Relaxed structures from a DFT study of acetic acid adsorbed on bare rutile GeO2(110)

They can include metastable forms and reference structures, such as a clean host or a free molecule. Learned potentials proposed many of the starting structures, and made any amorphous part.

A slab (C2Ge48H4O98), relaxed in r2SCAN+rVV10 with the first 72 atoms held:
152
Lattice="10.6193 0 0 3.3333 10.0826 0 0 0 33" pbc="T T F"
O 6.471 0.84 5
O 8.796 2.521 5
O 11.121 4.201 5
O 2.828 5.881 5
O 5.153 7.562 5
O 7.479 9.242 5
Ge 5.308 0 6.067
Ge 7.633 1.681 6.067
Ge 9.959 3.361 6.067
Ge 12.284 5.041 6.067
Ge 3.99 6.722 6.067
Ge 6.316 8.402 6.067
O 8.778 0.096 6.162
O 4.163 1.584 6.163
O 11.103 1.776 6.162
O 6.489 3.264 6.163
O 2.809 3.457 6.162
O 8.814 4.944 6.163
O 5.135 5.137 6.162
O 11.139 6.625 6.163
O 7.46 6.818 6.162
O 2.846 8.305 6.163
O 9.786 8.498 6.162
O 5.171 9.986 6.163
Ge 10.618 0 6.459
Ge 2.324 1.68 6.459
Ge 4.649 3.361 6.459
Ge 6.975 5.041 6.459
Ge 9.3 6.722 6.459
Ge 11.626 8.402 6.459
O 6.47 0.84 7.44
O 8.796 2.52 7.44
O 11.121 4.2 7.44
O 2.827 5.881 7.44
O 5.153 7.561 7.44
O 7.478 9.242 7.44
O 10.617 0 8.256
O 2.323 1.68 8.256
O 4.649 3.361 8.256
O 6.974 5.041 8.256
O 9.299 6.722 8.256
O 11.625 8.402 8.256
Ge 6.47 0.84 9.282
Ge 8.795 2.52 9.282
Ge 11.121 4.2 9.282
Ge 2.827 5.881 9.282
Ge 5.152 7.561 9.282
Ge 7.478 9.242 9.282
O 8.347 0.692 9.391
O 4.593 0.988 9.39
O 10.672 2.372 9.391
O 6.918 2.668 9.39
O 2.378 4.053 9.391
O 9.244 4.349 9.39
O 4.704 5.733 9.391
O 11.569 6.029 9.39
O 7.029 7.413 9.391
O 3.276 7.71 9.39
O 9.355 9.094 9.391
O 5.601 9.39 9.39
Ge 1.161 0.84 9.512
Ge 3.486 2.52 9.512
Ge 5.811 4.201 9.512
Ge 8.137 5.881 9.512
Ge 10.462 7.562 9.512
Ge 12.788 9.242 9.512
O 10.617 -0.001 10.677
O 2.323 1.68 10.677
O 4.649 3.36 10.677
O 6.974 5.041 10.677
O 9.3 6.721 10.677
O 11.625 8.402 10.677
O 6.474 0.834 11.243
O 8.798 2.517 11.247
O 11.125 4.195 11.243
O 2.845 5.893 11.254
O 5.154 7.559 11.274
O 7.461 9.229 11.254
Ge 7.631 1.679 12.41
Ge 9.959 3.362 12.41
Ge 1.674 5.046 12.393
Ge 8.633 10.075 12.393
O 8.743 0.149 12.541
O 4.201 1.532 12.519
O 11.063 1.825 12.541
O 6.527 3.207 12.527
O 2.775 3.507 12.531
O 8.855 4.889 12.527
O 11.176 6.572 12.519
Ge 4.013 6.732 12.47
O 2.879 8.263 12.546
Ge 6.297 8.383 12.47
O 9.748 8.546 12.531
O 5.2 9.94 12.546
Ge 2.327 1.68 12.62
Ge 4.652 3.356 12.643
Ge 6.976 5.038 12.646
O 5.103 5.179 12.553
Ge 9.303 6.717 12.642
O 7.43 6.861 12.553
Ge 11.623 8.398 12.619
Ge 3.333 10.079 12.633
O 6.471 0.837 13.662
O 8.795 2.521 13.666
O 11.123 4.199 13.662
O 2.805 5.878 13.657
O 5.147 7.569 13.748
O 7.488 9.262 13.657
O 10.614 0.003 14.503
O 2.336 1.69 14.463
O 4.662 3.325 14.487
O 6.999 5.006 14.484
O 9.328 6.697 14.487
O 11.61 8.393 14.462
Ge 2.825 5.871 15.442
Ge 7.488 9.24 15.442
Ge 6.479 0.832 15.454
Ge 8.798 2.516 15.456
Ge 11.125 4.189 15.454
O 8.333 0.727 15.746
O 10.643 2.396 15.747
O 4.64 5.738 15.669
Ge 5.163 7.546 15.713
O 7.045 7.475 15.67
O 3.27 7.646 15.736
O 5.663 9.375 15.735
Ge 1.214 0.854 15.766
O 4.643 0.932 15.768
O 6.968 2.597 15.78
O 2.34 4.091 15.751
Ge 5.804 4.208 15.846
O 9.296 4.279 15.78
Ge 8.131 5.89 15.846
O 11.607 5.964 15.768
O 9.33 9.142 15.75
Ge 12.756 9.196 15.765
Ge 3.507 2.522 15.864
Ge 10.453 7.541 15.864
O 2.317 1.681 16.91
O 4.661 3.36 16.936
O 6.972 5.044 16.913
O 9.296 6.709 16.936
O 11.626 8.407 16.909
O 3.334 10.076 16.897
O 5.29 7.372 17.577
H 3.736 9.511 17.777
C 4.899 7.891 18.688
O 4.171 8.891 18.814
H 5.094 6.13 19.844
C 5.406 7.173 19.897
H 6.497 7.17 19.873
H 5.041 7.642 20.805

A slab (C2Ge48H4O98), relaxed in r2SCAN+rVV10 with the first 72 atoms held:
152
Lattice="10.6193 0 0 3.3333 10.0826 0 0 0 33" pbc="T T F"
O 6.471 0.84 5
O 8.796 2.521 5
O 11.121 4.201 5
O 2.828 5.881 5
O 5.153 7.562 5
O 7.479 9.242 5
Ge 5.308 0 6.067
Ge 7.633 1.681 6.067
Ge 9.959 3.361 6.067
Ge 12.284 5.041 6.067
Ge 3.99 6.722 6.067
Ge 6.316 8.402 6.067
O 8.778 0.096 6.162
O 4.163 1.584 6.163
O 11.103 1.776 6.162
O 6.489 3.264 6.163
O 2.809 3.457 6.162
O 8.814 4.944 6.163
O 5.135 5.137 6.162
O 11.139 6.625 6.163
O 7.46 6.818 6.162
O 2.846 8.305 6.163
O 9.786 8.498 6.162
O 5.171 9.986 6.163
Ge 10.618 0 6.459
Ge 2.324 1.68 6.459
Ge 4.649 3.361 6.459
Ge 6.975 5.041 6.459
Ge 9.3 6.722 6.459
Ge 11.626 8.402 6.459
O 6.47 0.84 7.44
O 8.796 2.52 7.44
O 11.121 4.2 7.44
O 2.827 5.881 7.44
O 5.153 7.561 7.44
O 7.478 9.242 7.44
O 10.617 0 8.256
O 2.323 1.68 8.256
O 4.649 3.361 8.256
O 6.974 5.041 8.256
O 9.299 6.722 8.256
O 11.625 8.402 8.256
Ge 6.47 0.84 9.282
Ge 8.795 2.52 9.282
Ge 11.121 4.2 9.282
Ge 2.827 5.881 9.282
Ge 5.152 7.561 9.282
Ge 7.478 9.242 9.282
O 8.347 0.692 9.391
O 4.593 0.988 9.39
O 10.672 2.372 9.391
O 6.918 2.668 9.39
O 2.378 4.053 9.391
O 9.244 4.349 9.39
O 4.704 5.733 9.391
O 11.569 6.029 9.39
O 7.029 7.413 9.391
O 3.276 7.71 9.39
O 9.355 9.094 9.391
O 5.601 9.39 9.39
Ge 1.161 0.84 9.512
Ge 3.486 2.52 9.512
Ge 5.811 4.201 9.512
Ge 8.137 5.881 9.512
Ge 10.462 7.562 9.512
Ge 12.788 9.242 9.512
O 10.617 -0.001 10.677
O 2.323 1.68 10.677
O 4.649 3.36 10.677
O 6.974 5.041 10.677
O 9.3 6.721 10.677
O 11.625 8.402 10.677
O 6.465 0.846 11.243
O 8.792 2.525 11.247
O 11.116 4.207 11.243
O 2.844 5.895 11.254
O 5.15 7.565 11.274
O 7.46 9.23 11.254
Ge 7.631 1.679 12.41
Ge 9.96 3.361 12.41
Ge 1.672 5.049 12.393
Ge 8.631 10.078 12.393
O 8.735 0.152 12.527
O 4.196 1.534 12.531
O 11.063 1.834 12.526
O 6.527 3.216 12.542
O 2.77 3.509 12.519
O 8.847 4.892 12.542
O 5.105 5.184 12.546
O 11.176 6.577 12.532
Ge 4.007 6.74 12.47
O 7.425 6.86 12.546
Ge 6.292 8.391 12.47
O 9.748 8.551 12.519
Ge 10.614 0.003 12.646
Ge 2.32 1.685 12.643
Ge 4.644 3.36 12.62
Ge 6.972 5.044 12.633
Ge 9.301 6.726 12.62
O 2.874 8.263 12.553
Ge 11.621 8.406 12.642
O 5.202 9.944 12.553
O 6.468 0.841 13.662
O 8.796 2.52 13.666
O 11.12 4.203 13.662
O 2.817 5.861 13.657
O 5.157 7.554 13.748
O 7.5 9.246 13.657
O 10.591 0.035 14.484
O 2.309 1.716 14.487
O 4.635 3.351 14.463
O 6.976 5.038 14.503
O 9.313 6.731 14.463
O 11.595 8.427 14.487
Ge 2.816 5.883 15.442
Ge 7.479 9.253 15.442
Ge 6.465 0.852 15.454
Ge 8.792 2.525 15.456
Ge 11.111 4.209 15.454
O 6.947 2.645 15.746
O 9.257 4.314 15.746
O 4.641 5.749 15.737
O 7.034 7.478 15.736
O 3.26 7.648 15.67
Ge 5.141 7.577 15.713
O 5.664 9.385 15.67
Ge 1.167 0.833 15.846
O 8.294 0.762 15.78
O 4.631 0.95 15.75
O 10.622 2.444 15.78
O 2.328 4.109 15.768
Ge 5.757 4.186 15.765
Ge 8.167 5.928 15.766
O 11.593 5.982 15.75
O 9.317 9.16 15.769
Ge 12.792 9.234 15.846
Ge 3.464 2.519 15.864
Ge 10.47 7.582 15.864
O 2.31 1.681 16.937
O 4.654 3.36 16.91
O 6.969 5.047 16.897
O 9.298 6.716 16.91
O 11.627 8.414 16.936
O 3.332 10.08 16.913
O 5.016 7.753 17.578
H 6.558 5.606 17.777
C 5.382 7.215 18.689
O 6.103 6.21 18.814
H 3.766 7.946 19.844
C 4.855 7.918 19.898
H 5.192 8.955 19.876
H 5.186 7.424 20.805

A slab (C2Ge48H4O98), relaxed in r2SCAN+rVV10 with the first 72 atoms held:
152
Lattice="10.6193 0 0 3.3333 10.0826 0 0 0 33" pbc="T T F"
O 6.471 0.84 5
O 8.796 2.521 5
O 11.121 4.201 5
O 2.828 5.881 5
O 5.153 7.562 5
O 7.479 9.242 5
Ge 5.308 0 6.067
Ge 7.633 1.681 6.067
Ge 9.959 3.361 6.067
Ge 12.284 5.041 6.067
Ge 3.99 6.722 6.067
Ge 6.316 8.402 6.067
O 8.778 0.096 6.162
O 4.163 1.584 6.163
O 11.103 1.776 6.162
O 6.489 3.264 6.163
O 2.809 3.457 6.162
O 8.814 4.944 6.163
O 5.135 5.137 6.162
O 11.139 6.625 6.163
O 7.46 6.818 6.162
O 2.846 8.305 6.163
O 9.786 8.498 6.162
O 5.171 9.986 6.163
Ge 10.618 0 6.459
Ge 2.324 1.68 6.459
Ge 4.649 3.361 6.459
Ge 6.975 5.041 6.459
Ge 9.3 6.722 6.459
Ge 11.626 8.402 6.459
O 6.47 0.84 7.44
O 8.796 2.52 7.44
O 11.121 4.2 7.44
O 2.827 5.881 7.44
O 5.153 7.561 7.44
O 7.478 9.242 7.44
O 10.617 0 8.256
O 2.323 1.68 8.256
O 4.649 3.361 8.256
O 6.974 5.041 8.256
O 9.299 6.722 8.256
O 11.625 8.402 8.256
Ge 6.47 0.84 9.282
Ge 8.795 2.52 9.282
Ge 11.121 4.2 9.282
Ge 2.827 5.881 9.282
Ge 5.152 7.561 9.282
Ge 7.478 9.242 9.282
O 8.347 0.692 9.391
O 4.593 0.988 9.39
O 10.672 2.372 9.391
O 6.918 2.668 9.39
O 2.378 4.053 9.391
O 9.244 4.349 9.39
O 4.704 5.733 9.391
O 11.569 6.029 9.39
O 7.029 7.413 9.391
O 3.276 7.71 9.39
O 9.355 9.094 9.391
O 5.601 9.39 9.39
Ge 1.161 0.84 9.512
Ge 3.486 2.52 9.512
Ge 5.811 4.201 9.512
Ge 8.137 5.881 9.512
Ge 10.462 7.562 9.512
Ge 12.788 9.242 9.512
O 10.617 -0.001 10.677
O 2.323 1.68 10.677
O 4.649 3.36 10.677
O 6.974 5.041 10.677
O 9.3 6.721 10.677
O 11.625 8.402 10.677
O 2.822 5.887 11.243
O 5.149 7.566 11.247
O 7.473 9.249 11.243
O 6.487 0.854 11.254
O 8.793 2.523 11.274
O 11.102 4.189 11.254
Ge 5.315 0.007 12.393
Ge 12.274 5.036 12.393
Ge 3.988 6.72 12.41
Ge 6.317 8.403 12.41
O 8.748 0.142 12.546
O 4.199 1.536 12.531
Ge 7.65 1.699 12.47
O 11.068 1.819 12.546
Ge 9.935 3.35 12.47
O 2.772 3.51 12.519
O 5.092 5.193 12.526
O 11.172 6.575 12.531
O 7.42 6.875 12.526
O 2.884 8.257 12.542
O 9.746 8.55 12.519
O 5.204 9.933 12.541
Ge 10.615 0.002 12.633
Ge 2.325 1.684 12.62
O 6.517 3.221 12.553
Ge 4.645 3.365 12.643
O 8.845 4.903 12.553
Ge 6.971 5.044 12.646
Ge 9.296 6.726 12.642
Ge 11.62 8.402 12.619
O 6.46 0.82 13.657
O 8.8 2.513 13.748
O 11.143 4.204 13.657
O 2.825 5.882 13.662
O 5.153 7.561 13.666
O 7.477 9.244 13.662
O 2.337 1.69 14.463
O 4.619 3.385 14.487
O 6.948 5.076 14.484
O 9.285 6.757 14.487
O 11.611 8.392 14.462
O 3.333 10.079 14.503
Ge 6.459 0.842 15.442
Ge 11.122 4.211 15.442
Ge 2.822 5.893 15.454
Ge 5.149 7.565 15.456
Ge 7.468 9.25 15.454
O 8.284 0.707 15.737
O 10.677 2.436 15.735
Ge 8.784 2.536 15.713
O 6.903 2.606 15.67
O 9.307 4.344 15.67
O 3.304 7.686 15.746
O 5.614 9.355 15.746
Ge 1.19 0.886 15.766
O 4.617 0.94 15.75
O 2.34 4.118 15.769
Ge 5.816 4.192 15.846
O 4.652 5.803 15.78
Ge 8.143 5.873 15.846
O 11.607 5.991 15.75
O 6.979 7.485 15.78
O 9.304 9.15 15.768
Ge 12.733 9.227 15.765
Ge 3.494 2.54 15.864
Ge 10.44 7.56 15.864
O 10.612 0.005 16.897
O 2.321 1.675 16.91
O 4.651 3.372 16.937
O 6.975 5.038 16.913
O 9.286 6.723 16.936
O 11.63 8.401 16.909
O 8.66 2.712 17.578
H 10.195 0.559 17.776
C 9.007 2.162 18.688
O 9.727 1.155 18.813
H 7.37 2.844 19.838
C 8.459 2.849 19.896
H 8.764 3.895 19.879
H 8.798 2.36 20.804

A slab (C2Ge48H4O98), relaxed in r2SCAN+rVV10 with the first 72 atoms held:
152
Lattice="10.6193 0 0 3.3333 10.0826 0 0 0 33" pbc="T T F"
O 6.471 0.84 5
O 8.796 2.521 5
O 11.121 4.201 5
O 2.828 5.881 5
O 5.153 7.562 5
O 7.479 9.242 5
Ge 5.308 0 6.067
Ge 7.633 1.681 6.067
Ge 9.959 3.361 6.067
Ge 12.284 5.041 6.067
Ge 3.99 6.722 6.067
Ge 6.316 8.402 6.067
O 8.778 0.096 6.162
O 4.163 1.584 6.163
O 11.103 1.776 6.162
O 6.489 3.264 6.163
O 2.809 3.457 6.162
O 8.814 4.944 6.163
O 5.135 5.137 6.162
O 11.139 6.625 6.163
O 7.46 6.818 6.162
O 2.846 8.305 6.163
O 9.786 8.498 6.162
O 5.171 9.986 6.163
Ge 10.618 0 6.459
Ge 2.324 1.68 6.459
Ge 4.649 3.361 6.459
Ge 6.975 5.041 6.459
Ge 9.3 6.722 6.459
Ge 11.626 8.402 6.459
O 6.47 0.84 7.44
O 8.796 2.52 7.44
O 11.121 4.2 7.44
O 2.827 5.881 7.44
O 5.153 7.561 7.44
O 7.478 9.242 7.44
O 10.617 0 8.256
O 2.323 1.68 8.256
O 4.649 3.361 8.256
O 6.974 5.041 8.256
O 9.299 6.722 8.256
O 11.625 8.402 8.256
Ge 6.47 0.84 9.282
Ge 8.795 2.52 9.282
Ge 11.121 4.2 9.282
Ge 2.827 5.881 9.282
Ge 5.152 7.561 9.282
Ge 7.478 9.242 9.282
O 8.347 0.692 9.391
O 4.593 0.988 9.39
O 10.672 2.372 9.391
O 6.918 2.668 9.39
O 2.378 4.053 9.391
O 9.244 4.349 9.39
O 4.704 5.733 9.391
O 11.569 6.029 9.39
O 7.029 7.413 9.391
O 3.276 7.71 9.39
O 9.355 9.094 9.391
O 5.601 9.39 9.39
Ge 1.161 0.84 9.512
Ge 3.486 2.52 9.512
Ge 5.811 4.201 9.512
Ge 8.137 5.881 9.512
Ge 10.462 7.562 9.512
Ge 12.788 9.242 9.512
O 10.617 -0.001 10.677
O 2.323 1.68 10.677
O 4.649 3.36 10.677
O 6.974 5.041 10.677
O 9.3 6.721 10.677
O 11.625 8.402 10.677
O 6.471 0.836 11.245
O 8.8 2.515 11.247
O 11.132 4.215 11.252
O 2.839 5.892 11.269
O 5.135 7.556 11.271
O 7.47 9.227 11.251
Ge 7.631 1.683 12.41
Ge 9.966 3.366 12.403
Ge 1.686 5.051 12.437
Ge 6.295 8.387 12.439
Ge 8.63 10.079 12.4
O 8.734 0.146 12.538
O 4.199 1.527 12.523
O 11.069 1.836 12.518
O 6.529 3.207 12.526
O 2.777 3.499 12.541
O 8.854 4.889 12.517
O 11.171 6.587 12.547
Ge 3.993 6.718 12.501
O 7.427 6.86 12.533
O 9.75 8.551 12.536
O 5.207 9.945 12.532
Ge 0.003 0.007 12.608
Ge 2.325 1.681 12.643
Ge 4.65 3.355 12.639
Ge 6.977 5.037 12.64
O 5.106 5.175 12.557
Ge 9.295 6.717 12.608
O 2.866 8.266 12.565
Ge 11.621 8.403 12.622
O 6.469 0.838 13.665
O 8.798 2.515 13.67
O 11.108 4.198 13.666
O 2.797 5.865 13.708
O 5.174 7.585 13.711
O 7.493 9.248 13.663
O 10.617 0.068 14.444
O 2.329 1.681 14.494
O 4.672 3.296 14.479
O 7.019 4.997 14.482
O 9.284 6.704 14.452
O 11.58 8.433 14.516
Ge 6.472 0.838 15.453
Ge 8.801 2.511 15.462
Ge 11.114 4.2 15.455
O 4.688 5.748 15.515
O 3.269 7.709 15.527
Ge 7.482 9.237 15.452
Ge 2.844 5.883 15.602
Ge 5.144 7.555 15.617
O 2.309 4.09 15.747
O 11.572 5.989 15.741
O 7.027 7.473 15.73
Ge 10.402 7.506 15.729
Ge 12.863 9.267 15.694
O 5.664 9.363 15.739
O 8.319 0.707 15.763
O 4.649 0.919 15.791
O 10.633 2.415 15.779
O 6.972 2.596 15.789
Ge 5.789 4.218 15.806
O 9.277 4.291 15.78
O 9.348 9.13 15.763
Ge 1.199 0.84 15.863
Ge 3.479 2.533 15.856
Ge 8.105 5.874 15.862
O 2.336 1.686 16.947
O 4.637 3.396 16.914
O 6.93 5.05 16.922
O 9.306 6.721 16.906
O 11.625 8.401 16.935
O 3.338 10.039 16.886
O 3.038 6.107 17.546
O 4.946 7.361 17.537
H 12.034 7.807 17.58
C 4.049 6.665 18.103
C 4.202 6.447 19.567
H 4.821 5.551 19.676
H 3.24 6.256 20.035
H 4.722 7.283 20.026

A slab (C2Ge48H4O98), relaxed in r2SCAN+rVV10 with the first 72 atoms held:
152
Lattice="10.6193 0 0 3.3333 10.0826 0 0 0 33" pbc="T T F"
O 6.471 0.84 5
O 8.796 2.521 5
O 11.121 4.201 5
O 2.828 5.881 5
O 5.153 7.562 5
O 7.479 9.242 5
Ge 5.308 0 6.067
Ge 7.633 1.681 6.067
Ge 9.959 3.361 6.067
Ge 12.284 5.041 6.067
Ge 3.99 6.722 6.067
Ge 6.316 8.402 6.067
O 8.778 0.096 6.162
O 4.163 1.584 6.163
O 11.103 1.776 6.162
O 6.489 3.264 6.163
O 2.809 3.457 6.162
O 8.814 4.944 6.163
O 5.135 5.137 6.162
O 11.139 6.625 6.163
O 7.46 6.818 6.162
O 2.846 8.305 6.163
O 9.786 8.498 6.162
O 5.171 9.986 6.163
Ge 10.618 0 6.459
Ge 2.324 1.68 6.459
Ge 4.649 3.361 6.459
Ge 6.975 5.041 6.459
Ge 9.3 6.722 6.459
Ge 11.626 8.402 6.459
O 6.47 0.84 7.44
O 8.796 2.52 7.44
O 11.121 4.2 7.44
O 2.827 5.881 7.44
O 5.153 7.561 7.44
O 7.478 9.242 7.44
O 10.617 0 8.256
O 2.323 1.68 8.256
O 4.649 3.361 8.256
O 6.974 5.041 8.256
O 9.299 6.722 8.256
O 11.625 8.402 8.256
Ge 6.47 0.84 9.282
Ge 8.795 2.52 9.282
Ge 11.121 4.2 9.282
Ge 2.827 5.881 9.282
Ge 5.152 7.561 9.282
Ge 7.478 9.242 9.282
O 8.347 0.692 9.391
O 4.593 0.988 9.39
O 10.672 2.372 9.391
O 6.918 2.668 9.39
O 2.378 4.053 9.391
O 9.244 4.349 9.39
O 4.704 5.733 9.391
O 11.569 6.029 9.39
O 7.029 7.413 9.391
O 3.276 7.71 9.39
O 9.355 9.094 9.391
O 5.601 9.39 9.39
Ge 1.161 0.84 9.512
Ge 3.486 2.52 9.512
Ge 5.811 4.201 9.512
Ge 8.137 5.881 9.512
Ge 10.462 7.562 9.512
Ge 12.788 9.242 9.512
O 10.617 -0.001 10.677
O 2.323 1.68 10.677
O 4.649 3.36 10.677
O 6.974 5.041 10.677
O 9.3 6.721 10.677
O 11.625 8.402 10.677
O 6.466 0.843 11.243
O 8.806 2.532 11.246
O 5.15 7.564 11.245
O 7.476 9.244 11.249
O 11.121 4.205 11.269
O 2.813 5.874 11.255
Ge 5.306 0.002 12.412
Ge 7.637 1.683 12.388
Ge 9.974 3.374 12.449
Ge 3.982 6.719 12.398
Ge 6.312 8.403 12.411
O 8.74 0.147 12.527
O 4.2 1.532 12.538
O 11.068 1.824 12.542
O 6.524 3.216 12.536
O 2.776 3.504 12.544
O 8.843 4.899 12.547
Ge 12.27 5.032 12.459
O 5.096 5.189 12.525
O 11.173 6.581 12.547
O 7.419 6.872 12.527
O 2.881 8.256 12.535
O 9.747 8.555 12.526
O 5.208 9.934 12.536
Ge 10.616 0 12.638
Ge 2.322 1.682 12.645
Ge 4.648 3.362 12.644
Ge 6.968 5.044 12.63
Ge 9.299 6.725 12.63
Ge 11.624 8.405 12.643
O 8.783 2.503 13.641
O 6.47 0.839 13.662
O 11.124 4.2 13.73
O 2.848 5.89 13.664
O 5.153 7.561 13.666
O 7.478 9.241 13.671
O 2.33 1.671 14.488
O 4.658 3.365 14.489
O 6.943 5.068 14.48
O 9.283 6.754 14.469
O 11.619 8.424 14.488
O 3.332 10.071 14.485
Ge 8.788 2.508 15.418
Ge 6.463 0.836 15.454
Ge 2.838 5.884 15.452
Ge 5.153 7.57 15.457
Ge 7.476 9.25 15.462
Ge 11.106 4.221 15.64
O 9.229 4.291 15.648
O 10.601 2.4 15.72
O 6.952 2.614 15.747
O 2.37 4.123 15.725
O 11.632 6.019 15.703
O 8.3 0.741 15.757
Ge 1.151 0.854 15.831
O 4.626 0.942 15.767
O 4.686 5.795 15.786
Ge 8.139 5.898 15.776
O 6.992 7.47 15.77
O 3.321 7.662 15.762
O 9.311 9.144 15.777
O 5.64 9.343 15.77
Ge 3.479 2.546 15.854
Ge 5.821 4.199 15.859
Ge 10.482 7.558 15.853
Ge 12.788 9.247 15.857
O 10.62 0.011 16.93
O 2.301 1.706 16.921
O 4.661 3.363 16.935
O 7.045 5.013 16.924
O 9.314 6.676 16.898
O 11.626 8.412 16.935
O 11.09 4.21 17.613
H 8.614 4.281 17.835
C 10.366 3.609 18.432
O 9.062 3.654 18.457
H 11.041 1.733 18.978
C 10.97 2.723 19.449
H 1.365 3.045 19.667
H 10.35 2.648 20.337

A slab (C2Ge48H4O98), relaxed in r2SCAN+rVV10 with the first 72 atoms held:
152
Lattice="10.6193 0 0 3.3333 10.0826 0 0 0 33" pbc="T T F"
O 6.471 0.84 5
O 8.796 2.521 5
O 11.121 4.201 5
O 2.828 5.881 5
O 5.153 7.562 5
O 7.479 9.242 5
Ge 5.308 0 6.067
Ge 7.633 1.681 6.067
Ge 9.959 3.361 6.067
Ge 12.284 5.041 6.067
Ge 3.99 6.722 6.067
Ge 6.316 8.402 6.067
O 8.778 0.096 6.162
O 4.163 1.584 6.163
O 11.103 1.776 6.162
O 6.489 3.264 6.163
O 2.809 3.457 6.162
O 8.814 4.944 6.163
O 5.135 5.137 6.162
O 11.139 6.625 6.163
O 7.46 6.818 6.162
O 2.846 8.305 6.163
O 9.786 8.498 6.162
O 5.171 9.986 6.163
Ge 10.618 0 6.459
Ge 2.324 1.68 6.459
Ge 4.649 3.361 6.459
Ge 6.975 5.041 6.459
Ge 9.3 6.722 6.459
Ge 11.626 8.402 6.459
O 6.47 0.84 7.44
O 8.796 2.52 7.44
O 11.121 4.2 7.44
O 2.827 5.881 7.44
O 5.153 7.561 7.44
O 7.478 9.242 7.44
O 10.617 0 8.256
O 2.323 1.68 8.256
O 4.649 3.361 8.256
O 6.974 5.041 8.256
O 9.299 6.722 8.256
O 11.625 8.402 8.256
Ge 6.47 0.84 9.282
Ge 8.795 2.52 9.282
Ge 11.121 4.2 9.282
Ge 2.827 5.881 9.282
Ge 5.152 7.561 9.282
Ge 7.478 9.242 9.282
O 8.347 0.692 9.391
O 4.593 0.988 9.39
O 10.672 2.372 9.391
O 6.918 2.668 9.39
O 2.378 4.053 9.391
O 9.244 4.349 9.39
O 4.704 5.733 9.391
O 11.569 6.029 9.39
O 7.029 7.413 9.391
O 3.276 7.71 9.39
O 9.355 9.094 9.391
O 5.601 9.39 9.39
Ge 1.161 0.84 9.512
Ge 3.486 2.52 9.512
Ge 5.811 4.201 9.512
Ge 8.137 5.881 9.512
Ge 10.462 7.562 9.512
Ge 12.788 9.242 9.512
O 10.617 -0.001 10.677
O 2.323 1.68 10.677
O 4.649 3.36 10.677
O 6.974 5.041 10.677
O 9.3 6.721 10.677
O 11.625 8.402 10.677
O 8.784 2.509 11.246
O 11.124 4.199 11.243
O 2.828 5.879 11.249
O 5.154 7.56 11.245
O 6.469 0.836 11.269
O 7.492 9.25 11.255
Ge 7.617 1.667 12.449
Ge 9.954 3.358 12.388
Ge 12.284 5.039 12.412
Ge 3.993 6.72 12.411
Ge 6.322 8.405 12.398
Ge 5.32 0.009 12.459
O 8.747 0.142 12.547
O 4.196 1.536 12.545
O 11.066 1.825 12.535
O 6.522 3.217 12.543
O 2.771 3.509 12.537
O 8.851 4.894 12.527
O 5.097 5.19 12.536
O 11.177 6.569 12.526
O 7.424 6.867 12.534
O 2.886 8.251 12.527
O 9.751 8.543 12.546
O 5.208 9.934 12.526
Ge 2.323 1.679 12.644
Ge 4.649 3.359 12.645
Ge 6.975 5.041 12.638
Ge 9.3 6.719 12.643
Ge 11.625 8.398 12.63
Ge 3.336 10.079 12.63
O 8.808 2.538 13.642
O 6.467 0.84 13.73
O 11.121 4.202 13.662
O 2.827 5.882 13.671
O 5.152 7.562 13.666
O 7.457 9.233 13.664
O 2.313 1.677 14.489
O 4.641 3.37 14.488
O 6.972 5.053 14.485
O 9.305 6.7 14.488
O 11.64 8.371 14.469
O 3.361 10.057 14.48
Ge 8.803 2.533 15.419
Ge 11.128 4.205 15.454
Ge 2.829 5.873 15.462
Ge 5.152 7.554 15.457
Ge 7.467 9.24 15.452
Ge 6.484 0.82 15.64
O 8.361 0.75 15.651
O 4.601 0.918 15.724
O 10.639 2.428 15.748
O 6.989 2.642 15.721
O 9.292 9.105 15.703
O 2.345 4.1 15.767
Ge 5.82 4.188 15.832
O 9.29 4.3 15.756
O 4.664 5.781 15.77
O 11.612 5.98 15.776
O 6.984 7.461 15.763
O 3.313 7.654 15.769
Ge 12.785 9.226 15.776
O 5.619 9.329 15.785
Ge 1.151 0.842 15.859
Ge 3.493 2.495 15.854
Ge 8.136 5.877 15.858
Ge 10.442 7.566 15.853
O 10.547 0.027 16.924
O 2.311 1.678 16.935
O 4.67 3.335 16.921
O 6.971 5.03 16.93
O 9.297 6.712 16.935
O 11.61 8.448 16.898
O 6.495 0.831 17.613
H 8.967 0.755 17.84
C 7.217 1.425 18.438
O 8.521 1.378 18.467
H 6.517 3.292 18.987
C 6.61 2.305 19.459
H 5.604 1.967 19.689
H 7.237 2.391 20.341
